Calculated properties

- cubic Y2O3 in Ia-3, Fe_Y, charge -2, spin 3/2, on the Y site with 6 O at a mean 2.28 Å, about C1 symmetry, nucleus: Y with 6 O at 2.25 to 2.36 Å, 3.2 Å from the atom with the most spin, mean of 2 alike: r2SCAN on HSE06 geometries (remark: hardly checked against measurements for such a metal; the isotropic part lacks core polarization) isotropic HFCC of ⁸⁹Y 3.87 MHz, Y-89 axial HFCC b (A∥ = a_iso + 2b) 0.53 MHz
- HfZrO4 in Pc, nearest-neighbor La_Zr–Y_Zr pair, polar orthorhombic phase, Hf and Zr in alternate (001) planes, charge -1, spin 1/2, about C1 symmetry, nucleus: Y with 8 O at 2.14 to 2.92 Å, part of the defect, 2.23 Å from the atom with the most spin: PBEsol on HSE06 geometries (remark: this charge is never the stable one; the isotropic part lacks core polarization) isotropic HFCC of ⁸⁹Y 5.35 MHz, Y-89 axial HFCC b (A∥ = a_iso + 2b) -0.54 MHz